Relaxed structures from a DFT study of Ti substituting for Ru at the coincidence interface of RuAl(110) with Si-terminated 3C-SiC(111)

They can include metastable forms and reference structures, such as a clean host or a free molecule. Learned potentials proposed many of the starting structures, and made any amorphous part.

A periodic cell (Al78C80Ru77Si80Ti), relaxed in r2SCAN with the first 66 atoms held:
316
Lattice="-8.9482 8.4365 0 -5.9655 -12.6547 0 -0.5415 -0.1772 22.9711" pbc="T T T"
Si -8.289 -10.577 20.204
Si -5.266 -9.76 20.234
Si -10.53 -8.459 20.198
Si -4.512 -6.818 20.2
Si -12.781 -6.377 20.186
Si -9.772 -5.571 20.23
Si -6.78 -4.674 20.187
Si -14.988 -4.277 20.176
Si -3.815 -3.89 20.176
Si -11.979 -3.455 20.225
Si -9.026 -2.583 20.207
Si -6.049 -1.75 20.206
Si -3.044 -0.958 20.249
Si -11.249 -0.465 20.199
Si -8.294 0.38 20.213
Si -5.274 1.254 20.211
Si -10.504 2.497 20.154
Si -7.533 3.328 20.23
Si -9.776 5.386 20.202
Si -7.515 -7.658 20.253
C -7.003 -9.369 20.807
C -9.242 -7.257 20.842
C -3.278 -5.556 20.793
C -11.516 -5.171 20.834
C -8.513 -4.281 20.769
C -5.529 -3.414 20.829
C -2.553 -2.675 20.818
C -10.742 -2.168 20.755
C -12.961 -0.067 20.777
C -10.011 0.809 20.804
C -7.011 1.589 20.839
C -9.258 3.713 20.79
C -6.299 4.602 20.774
C -8.579 6.693 20.828
C -6.235 -6.356 20.936
C -13.73 -3.068 20.883
C -7.768 -1.312 20.882
C -4.812 -0.457 20.858
C -1.851 0.372 20.894
C -4.04 2.533 20.858
Ru -6.372 -0.106 22.499
Ru -6.388 -4.475 22.636
Ru -15.377 -4.432 22.608
Ru -3.488 -0.151 22.619
Ru -9.481 -8.559 22.699
Ru -6.478 -8.618 22.744
Ru -3.326 -4.41 22.695
Ru -9.369 -4.341 22.678
Ru -9.439 -0.077 22.74
Al -11.008 1.851 22.734
Al -10.937 -6.439 22.801
Ru -12.351 -4.352 22.76
Al -4.968 -2.362 22.795
Al -2.024 -2.256 22.817
Al -10.909 -2.214 22.808
Al -7.884 -2.237 22.832
Al -7.847 1.945 22.787
Ru -6.439 4.141 22.818
Al -7.944 6.161 22.79
Al -7.885 -10.7 22.891
Al -7.975 -6.51 22.857
Al -4.991 -6.472 22.894
Al -13.923 -2.303 22.874
Ru -12.575 -0.149 22.872
Al -4.851 2.02 22.853
Ru -9.382 3.953 22.886
Al -7.373 -4.196 1.831
Al -4.394 -4.216 1.836
Ru -5.882 -2.099 1.837
Ru -8.901 2.163 1.822
Ru -8.887 6.307 1.833
Ru -5.91 -10.561 1.911
Al -10.322 -8.427 1.908
Al -7.417 -8.423 1.865
Ru -11.86 -6.32 1.895
Ru -8.9 -6.286 1.891
Ru -5.923 -6.316 1.93
Al -13.362 -4.214 1.899
Al -10.405 -4.183 1.911
Ru -11.874 -2.071 1.886
Ru -8.871 -2.098 1.858
Ru -2.936 -2.077 1.863
Al -10.331 0.007 1.905
Al -7.377 0.016 1.86
Al -4.422 0.006 1.853
Al -1.401 -0.012 1.89
Ru -11.873 2.089 1.899
Ru -5.878 2.111 1.855
Ru -2.896 2.083 1.907
Al -10.458 4.238 1.949
Al -4.488 -8.435 1.987
Al -7.351 4.23 1.988
Al -7.383 -10.573 4.048
Ru -8.866 -8.454 3.994
Ru -5.938 -8.452 4.032
Al -10.373 -6.333 4.009
Al -7.406 -6.326 4.014
Al -4.417 -6.34 4.035
Ru -14.851 -4.238 3.997
Ru -11.883 -4.227 3.996
Ru -8.878 -4.211 3.97
Ru -5.897 -4.215 3.963
Ru -2.953 -4.223 3.999
Al -13.37 -2.113 4.024
Al -10.382 -2.106 3.993
Al -7.389 -2.107 3.985
Al -4.405 -2.106 4.002
Al -1.434 -2.119 3.995
Ru -11.871 0.003 4.01
Ru -8.881 0.009 3.976
Ru -5.902 -0.008 3.96
Ru -2.916 -0.015 3.993
Al -10.382 2.108 3.998
Al -7.414 2.108 3.976
Al -4.402 2.094 4.01
Ru -8.909 4.21 3.991
Ru -5.879 4.203 4
Al -7.411 6.31 3.988
Al -10.351 -8.466 6.092
Al -7.413 -8.478 6.143
Al -4.415 -8.448 6.112
Ru -11.893 -6.353 6.086
Ru -8.871 -6.351 6.108
Ru -5.92 -6.358 6.145
Al -13.373 -4.238 6.108
Al -10.378 -4.24 6.053
Al -7.399 -4.232 6.064
Al -4.42 -4.244 6.111
Ru -11.881 -2.121 6.126
Ru -8.901 -2.122 6.092
Ru -5.897 -2.141 6.102
Ru -2.909 -2.136 6.148
Al -10.393 -0.014 6.097
Al -7.401 -0.019 6.076
Al -4.412 -0.033 6.079
Al -1.425 -0.025 6.119
Ru -11.871 2.109 6.142
Ru -8.919 2.098 6.117
Ru -5.919 2.082 6.083
Ru -2.921 2.066 6.141
Al -10.395 4.201 6.105
Al -7.422 4.187 6.052
Ru -8.899 6.3 6.131
Ru -5.891 -10.565 6.168
Al -10.374 -6.383 8.127
Ru -5.956 4.184 8.123
Al -7.379 -10.604 8.246
Ru -5.899 -8.431 8.249
Ru -14.844 -4.288 8.242
Ru -11.832 -4.275 8.175
Ru -8.914 -4.279 8.168
Ru -5.94 -4.3 8.2
Al -7.41 -2.155 8.151
Al -4.405 -2.178 8.239
Al -10.427 -2.112 8.194
Ru -5.897 -0.069 8.162
Ru -2.939 -0.087 8.249
Ru -11.893 0.036 8.244
Ru -8.909 -0.016 8.187
Al -4.471 2.034 8.162
Al -7.427 2.063 8.172
Ru -8.888 4.217 8.218
Ru -8.907 -8.45 8.277
Al -7.426 -6.379 8.275
Al -4.418 -6.342 8.277
Ru -2.913 -4.233 8.266
Al -13.32 -2.139 8.276
Al -1.422 -2.14 8.33
Al -10.378 2.1 8.298
Al -7.4 6.31 8.252
Al -4.624 3.894 10.108
Al -7.293 -8.675 10.246
Al -4.498 -4.259 10.154
Al -13.191 -4.211 10.196
Al -10.351 -4.186 10.237
Al -7.498 -4.204 10.167
Al -7.393 -0.126 10.191
Al -10.405 0.035 10.229
Al -1.472 -0.02 10.248
Al -10.275 4.17 10.218
Al -7.399 4.218 10.184
Al -4.425 -8.501 10.283
Ru -11.723 -6.433 10.307
Ru -5.95 -2.166 10.287
Ru -8.921 -2.136 10.252
Al -4.453 -0.119 10.276
Ru -5.964 1.924 10.344
Ru -2.933 2.052 10.31
Ru -5.836 -10.666 10.389
Ru -11.797 -2.108 10.462
Ru -8.81 2.027 10.504
Ru -11.995 2.143 10.624
Ti -9.172 -6.686 10.667
Ru -6.175 -6.323 10.842
Ru -2.88 -2.32 10.847
Ru -8.787 6.48 10.759
Si -12.706 -6.339 12.535
Si -10.395 2.416 12.521
Si -8.312 -10.526 12.593
Si -5.364 -9.777 12.594
Si -10.55 -8.411 12.629
Si -4.49 -6.82 12.598
Si -14.998 -4.147 12.61
Si -3.849 -3.765 12.644
Si -12.012 -3.263 12.648
Si -9.029 -2.483 12.611
Si -6.058 -1.629 12.585
Si -11.312 -0.558 12.648
Si -5.345 1.351 12.613
Si -7.569 3.29 12.623
Si -7.511 -7.596 12.673
Si -9.832 -5.349 12.691
Si -6.794 -4.612 12.673
Si -3.107 -0.759 12.69
Si -8.324 0.515 12.652
Si -9.798 5.446 12.654
C -3.265 -5.491 13.124
C -9.276 -7.108 13.175
C -6.251 -6.328 13.216
C -2.579 -2.506 13.206
C -8.518 6.75 13.15
C -7.068 -9.28 13.304
C -11.558 -5.007 13.286
C -8.513 -4.178 13.309
C -5.554 -3.355 13.287
C -13.75 -2.966 13.346
C -7.778 -1.211 13.27
C -4.826 -0.36 13.287
C -13.042 -0.066 13.275
C -1.818 0.441 13.289
C -10.07 0.762 13.313
C -4.066 2.569 13.31
C -9.298 3.772 13.279
C -6.322 4.622 13.254
C -10.724 -2.143 13.413
C -7.053 1.684 13.387
Si -9.279 -7.162 15.14
Si -3.292 -5.525 15.101
Si -6.308 4.616 15.145
Si -8.536 6.724 15.121
Si -7.056 -9.287 15.179
Si -6.274 -6.35 15.158
Si -11.535 -5.056 15.168
Si -8.526 -4.21 15.188
Si -5.554 -3.375 15.169
Si -13.762 -2.969 15.2
Si -2.59 -2.534 15.153
Si -10.755 -2.133 15.238
Si -7.785 -1.25 15.167
Si -4.818 -0.396 15.172
Si -13.021 -0.046 15.162
Si -1.825 0.424 15.174
Si -10.037 0.794 15.18
Si -7.044 1.68 15.221
Si -4.065 2.54 15.185
Si -9.292 3.767 15.156
C -5.027 -5.089 15.737
C -11.034 4.198 15.74
C -6.55 -10.979 15.81
C -8.78 -8.849 15.799
C -5.796 -8.038 15.795
C -11.02 -6.763 15.757
C -8.013 -5.924 15.767
C -13.277 -4.676 15.79
C -10.262 -3.835 15.837
C -7.274 -2.955 15.801
C -4.306 -2.109 15.778
C -12.507 -1.721 15.824
C -1.325 -1.293 15.756
C -9.508 -0.87 15.834
C -6.536 -0.011 15.833
C -3.553 0.837 15.81
C -11.776 1.232 15.766
C -8.798 2.08 15.801
C -5.796 2.946 15.819
C -8.045 5.036 15.763
Si -6.547 -10.988 17.692
Si -8.779 -8.867 17.698
Si -5.788 -8.055 17.699
Si -11.02 -6.783 17.668
Si -8.022 -5.946 17.684
Si -5.037 -5.105 17.653
Si -13.265 -4.681 17.679
Si -10.265 -3.839 17.715
Si -7.28 -2.976 17.687
Si -4.305 -2.136 17.681
Si -12.501 -1.726 17.702
Si -1.327 -1.311 17.677
Si -9.514 -0.873 17.699
Si -6.538 -0.02 17.709
Si -3.557 0.822 17.699
Si -11.765 1.22 17.664
Si -8.78 2.069 17.683
Si -5.793 2.937 17.692
Si -11.028 4.18 17.654
Si -8.04 5.016 17.67
C -8.277 -10.575 18.318
C -5.284 -9.758 18.324
C -10.512 -8.46 18.3
C -7.509 -7.621 18.336
C -4.546 -6.788 18.301
C -12.768 -6.371 18.289
C -9.763 -5.541 18.32
C -6.766 -4.685 18.285
C -15.008 -4.256 18.297
C -3.809 -3.836 18.274
C -12.015 -3.433 18.318
C -9.002 -2.57 18.319
C -6.031 -1.718 18.322
C -3.06 -0.885 18.331
C -11.25 -0.461 18.294
C -8.271 0.382 18.324
C -5.281 1.245 18.326
C -10.521 2.485 18.27
C -7.529 3.322 18.31
C -9.775 5.432 18.286

A periodic cell (Al78C80Ru77Si80Ti), relaxed in r2SCAN with the first 66 atoms held:
316
Lattice="-8.9482 8.4365 0 -5.9655 -12.6547 0 -0.5415 -0.1772 22.9711" pbc="T T T"
Si -8.289 -10.577 20.204
Si -5.266 -9.76 20.234
Si -10.53 -8.459 20.198
Si -4.512 -6.818 20.2
Si -12.781 -6.377 20.186
Si -9.772 -5.571 20.23
Si -6.78 -4.674 20.187
Si -14.988 -4.277 20.176
Si -3.815 -3.89 20.176
Si -11.979 -3.455 20.225
Si -9.026 -2.583 20.207
Si -6.049 -1.75 20.206
Si -3.044 -0.958 20.249
Si -11.249 -0.465 20.199
Si -8.294 0.38 20.213
Si -5.274 1.254 20.211
Si -10.504 2.497 20.154
Si -7.533 3.328 20.23
Si -9.776 5.386 20.202
Si -7.515 -7.658 20.253
C -7.003 -9.369 20.807
C -9.242 -7.257 20.842
C -3.278 -5.556 20.793
C -11.516 -5.171 20.834
C -8.513 -4.281 20.769
C -5.529 -3.414 20.829
C -2.553 -2.675 20.818
C -10.742 -2.168 20.755
C -12.961 -0.067 20.777
C -10.011 0.809 20.804
C -7.011 1.589 20.839
C -9.258 3.713 20.79
C -6.299 4.602 20.774
C -8.579 6.693 20.828
C -6.235 -6.356 20.936
C -13.73 -3.068 20.883
C -7.768 -1.312 20.882
C -4.812 -0.457 20.858
C -1.851 0.372 20.894
C -4.04 2.533 20.858
Ru -6.372 -0.106 22.499
Ru -6.388 -4.475 22.636
Ru -15.377 -4.432 22.608
Ru -3.488 -0.151 22.619
Ru -9.481 -8.559 22.699
Ru -6.478 -8.618 22.744
Ru -3.326 -4.41 22.695
Ru -9.369 -4.341 22.678
Ru -9.439 -0.077 22.74
Al -11.008 1.851 22.734
Al -10.937 -6.439 22.801
Ru -12.351 -4.352 22.76
Al -4.968 -2.362 22.795
Al -2.024 -2.256 22.817
Al -10.909 -2.214 22.808
Al -7.884 -2.237 22.832
Al -7.847 1.945 22.787
Ru -6.439 4.141 22.818
Al -7.944 6.161 22.79
Al -7.885 -10.7 22.891
Al -7.975 -6.51 22.857
Al -4.991 -6.472 22.894
Al -13.923 -2.303 22.874
Ru -12.575 -0.149 22.872
Al -4.851 2.02 22.853
Ru -9.382 3.953 22.886
Al -7.365 -4.179 1.829
Al -4.388 -4.2 1.832
Ru -5.88 -2.077 1.834
Al -4.419 0.024 1.849
Ru -8.897 2.182 1.82
Ru -8.881 6.326 1.829
Ru -5.903 -10.542 1.908
Al -10.319 -8.407 1.905
Al -7.412 -8.405 1.861
Ru -11.858 -6.299 1.885
Ru -8.897 -6.263 1.883
Ru -5.911 -6.299 1.92
Al -13.355 -4.197 1.901
Al -10.403 -4.164 1.912
Ru -11.868 -2.051 1.882
Ru -8.866 -2.081 1.857
Ru -2.933 -2.059 1.854
Al -10.328 0.024 1.906
Al -7.374 0.033 1.857
Al -1.393 0.005 1.886
Ru -11.862 2.105 1.904
Ru -5.877 2.13 1.852
Ru -2.892 2.102 1.903
Al -4.472 -8.417 1.985
Al -10.45 4.257 1.952
Al -7.349 4.251 1.988
Al -7.371 -10.534 4.037
Ru -8.859 -8.414 3.985
Ru -5.917 -8.419 4.015
Al -10.378 -6.293 3.988
Al -7.373 -6.289 3.979
Al -4.406 -6.305 4.029
Ru -14.838 -4.202 3.995
Ru -11.872 -4.179 4
Ru -8.87 -4.172 3.968
Ru -5.886 -4.175 3.958
Ru -2.944 -4.191 3.997
Al -13.345 -2.076 4.024
Al -10.375 -2.067 3.993
Al -7.382 -2.066 3.981
Al -4.399 -2.069 3.986
Al -1.439 -2.085 3.966
Ru -11.855 0.044 4.016
Ru -8.869 0.048 3.973
Ru -5.895 0.032 3.954
Ru -2.907 0.022 3.977
Al -10.361 2.145 4.01
Al -7.406 2.147 3.983
Al -4.401 2.134 4
Ru -8.894 4.249 4.002
Ru -5.876 4.237 3.995
Al -7.391 6.348 3.98
Ru -8.827 -6.286 6.032
Ru -5.861 -10.525 6.146
Al -10.37 -8.405 6.077
Al -7.368 -8.426 6.102
Al -4.406 -8.396 6.111
Ru -11.871 -6.285 6.081
Ru -5.898 -6.293 6.133
Al -13.35 -4.188 6.122
Al -10.376 -4.18 6.071
Al -7.382 -4.164 6.058
Al -4.403 -4.19 6.106
Ru -8.899 -2.061 6.093
Ru -5.882 -2.081 6.085
Ru -2.906 -2.086 6.124
Al -7.386 0.04 6.076
Al -4.394 0.025 6.062
Al -1.419 0.031 6.106
Al -10.366 0.052 6.103
Ru -5.905 2.147 6.095
Ru -2.918 2.121 6.106
Ru -11.858 2.156 6.14
Ru -8.882 2.163 6.14
Al -10.389 4.245 6.107
Al -7.38 4.255 6.088
Ru -8.917 6.35 6.077
Ru -11.854 -2.067 6.156
Al -10.24 -6.31 7.989
Al -7.393 -2.064 8.124
Ru -5.846 0.015 8.146
Al -7.499 6.357 8.089
Al -7.361 -10.518 8.15
Ru -8.872 -8.406 8.153
Ru -5.89 -8.346 8.242
Al -7.418 -6.294 8.247
Ru -8.896 -4.168 8.151
Ru -5.921 -4.225 8.19
Al -4.384 -2.117 8.213
Ru -2.915 -0.029 8.232
Ru -11.875 0.09 8.242
Ru -8.871 0.07 8.197
Al -4.439 2.144 8.157
Al -7.352 2.151 8.231
Ru -8.876 4.259 8.23
Al -4.405 -6.276 8.278
Ru -11.843 -4.32 8.349
Ru -14.844 -4.223 8.252
Ru -2.898 -4.177 8.271
Al -13.327 -2.051 8.287
Al -1.425 -2.094 8.271
Al -10.376 -2.028 8.256
Al -10.37 2.15 8.303
Ru -5.908 4.38 8.281
Ti -11.717 -6.18 10.122
Al -10.283 -8.564 10.162
Al -7.458 -8.403 10.173
Al -7.473 -4.167 10.175
Al -4.5 -4.182 10.154
Ru -5.938 -2.076 10.249
Al -10.405 0.081 10.228
Al -7.251 0.079 10.174
Ru -2.829 2.061 10.24
Al -10.275 4.183 10.222
Al -7.435 4.175 10.21
Al -4.426 -8.412 10.275
Ru -9.193 -6.259 10.339
Al -13.413 -3.938 10.252
Al -10.197 -3.925 10.259
Ru -8.77 -1.981 10.328
Al -4.414 -0.043 10.276
Al -1.437 -0.025 10.255
Ru -5.967 -10.446 10.37
Ru -5.784 2.114 10.358
Ru -11.819 -2.032 10.465
Ru -8.805 2.058 10.536
Ru -11.99 2.22 10.644
Ru -6.104 -6.271 10.838
Ru -2.823 -2.306 10.872
Ru -8.61 6.532 10.883
Si -10.409 2.39 12.532
Si -8.331 -10.543 12.575
Si -5.362 -9.779 12.592
Si -4.511 -6.836 12.612
Si -9.752 -5.531 12.585
Si -12.006 -3.303 12.621
Si -9.043 -2.542 12.64
Si -6.073 -1.659 12.573
Si -11.329 -0.598 12.636
Si -5.369 1.329 12.624
Si -7.614 3.237 12.62
Si -10.562 -8.49 12.679
Si -7.594 -7.594 12.667
Si -12.811 -6.39 12.656
Si -6.799 -4.637 12.679
Si -15.015 -4.19 12.659
Si -3.86 -3.792 12.653
Si -3.122 -0.775 12.705
Si -8.349 0.467 12.653
Si -9.83 5.414 12.671
C -3.283 -5.516 13.139
C -6.286 -6.359 13.206
C -11.533 -5.088 13.178
C -2.603 -2.527 13.218
C -8.583 6.719 13.225
C -7.081 -9.293 13.282
C -9.309 -7.212 13.323
C -8.537 -4.25 13.289
C -5.565 -3.376 13.286
C -13.753 -2.995 13.325
C -7.795 -1.256 13.274
C -4.846 -0.389 13.285
C -13.048 -0.084 13.28
C -1.833 0.424 13.295
C -10.09 0.727 13.312
C -4.077 2.508 13.348
C -9.324 3.747 13.301
C -6.352 4.575 13.257
C -10.736 -2.185 13.412
C -7.076 1.639 13.389
Si -3.303 -5.544 15.108
Si -11.526 -5.103 15.127
Si -7.066 -9.307 15.17
Si -9.291 -7.214 15.197
Si -6.291 -6.375 15.157
Si -8.539 -4.254 15.172
Si -5.565 -3.397 15.166
Si -13.764 -2.992 15.189
Si -2.603 -2.552 15.165
Si -10.766 -2.163 15.236
Si -7.8 -1.283 15.17
Si -4.832 -0.421 15.174
Si -13.029 -0.063 15.165
Si -1.836 0.406 15.182
Si -10.052 0.769 15.179
Si -7.062 1.65 15.223
Si -4.069 2.503 15.206
Si -9.308 3.745 15.171
Si -6.32 4.586 15.163
Si -8.558 6.701 15.167
C -5.04 -5.11 15.736
C -6.552 -11 15.804
C -8.782 -8.894 15.835
C -5.805 -8.06 15.794
C -11.038 -6.791 15.777
C -8.022 -5.952 15.787
C -13.269 -4.702 15.769
C -10.275 -3.87 15.817
C -7.29 -2.988 15.793
C -4.319 -2.13 15.782
C -12.514 -1.742 15.82
C -1.342 -1.31 15.775
C -9.521 -0.896 15.833
C -6.55 -0.039 15.834
C -3.563 0.804 15.823
C -11.785 1.214 15.771
C -8.811 2.056 15.805
C -5.809 2.915 15.823
C -11.047 4.181 15.75
C -8.056 5.01 15.779
Si -6.548 -11 17.689
Si -8.779 -8.89 17.714
Si -5.794 -8.068 17.698
Si -11.032 -6.796 17.677
Si -8.025 -5.959 17.692
Si -5.045 -5.119 17.653
Si -13.261 -4.694 17.672
Si -10.273 -3.86 17.706
Si -7.288 -2.994 17.683
Si -4.314 -2.15 17.684
Si -12.506 -1.739 17.7
Si -1.336 -1.322 17.688
Si -9.522 -0.889 17.698
Si -6.546 -0.036 17.71
Si -3.562 0.803 17.707
Si -11.772 1.208 17.666
Si -8.788 2.054 17.685
Si -5.8 2.92 17.697
Si -11.036 4.168 17.66
Si -8.047 5 17.682
C -8.278 -10.596 18.326
C -5.287 -9.769 18.323
C -10.518 -8.474 18.303
C -7.512 -7.634 18.342
C -4.551 -6.799 18.301
C -12.777 -6.382 18.294
C -9.769 -5.554 18.321
C -6.77 -4.696 18.289
C -15.006 -4.267 18.292
C -3.817 -3.848 18.276
C -12.017 -3.445 18.314
C -9.01 -2.586 18.313
C -6.039 -1.733 18.321
C -3.068 -0.899 18.338
C -11.255 -0.472 18.293
C -8.278 0.368 18.324
C -5.288 1.23 18.327
C -10.527 2.474 18.272
C -7.536 3.307 18.314
C -9.782 5.42 18.291
